Formula, Space group, Case, Theory, Result
rhombohedral graphite (carbon), #166, "substitutional N atom, 6.25% N", rev-vdW-DF2, calculated electronic gap between occupied and empty levels 0.000 eV
TiTaCN, #160, "neutral Ta vacancy defect, 28-atom cell, from the pure elements", DFT-r2SCAN, energy of formation 2.62 eV